Calculated properties

quartz (SiO2) (P3221, trigonal), Cr at the Si position (Cr_Si), charge +1, spin 1/2, about C2 symmetry, nucleus: O with 1 Cr at 1.68 Å and 1 Si at 1.69 Å, 1.68 Å from the atom with the most spin, mean of 2 alike by HSE06 => isotropic hyperfine interaction with the oxygen-17 nucleus -0.06 MHz, anisotropic part b of the ¹⁷O hyperfine interaction (A∥ = a_iso + 2b) -10.6 MHz, eQV_zz/h at the ¹⁷O nucleus -4.09 MHz, nuclear quadrupole coupling asymmetry η 0.68, spin density integrated over the atom's Voronoi cell 0.001 electrons, PAW-sphere p spin population of the atom -0.007 electrons
monoclinic HfO2 (P21/c, monoclinic), Fe at the Hf position (Fe_Hf), charge +1, spin 5/2, about C1 symmetry, nucleus: O with 1 Fe at 1.98 Å and 3 Hf at 2.18 to 2.46 Å, 1.98 Å from the atom with the most spin by r2SCAN on HSE06 geometries (remark: in a test radical the isotropic part was over 25% off the all-electron value) => isotropic hyperfine interaction with the oxygen-17 nucleus -4.71 MHz, anisotropic part b of the ¹⁷O hyperfine interaction (A∥ = a_iso + 2b) 1.47 MHz
alpha-Al2O3 (R-3c), interstitial Al, charge -2, spin 1/2, about C3 symmetry, nucleus: O with 4 Al at 1.85 to 1.94 Å, 1.89 Å from the atom with the most spin, mean of 3 alike by r2SCAN on HSE06 geometries (remark: the state is in doubt; in a test radical the isotropic part was over 25% off the all-electron value) => isotropic hyperfine interaction with the oxygen-17 nucleus -50.5 MHz, anisotropic part b of the ¹⁷O hyperfine interaction (A∥ = a_iso + 2b) -7.36 MHz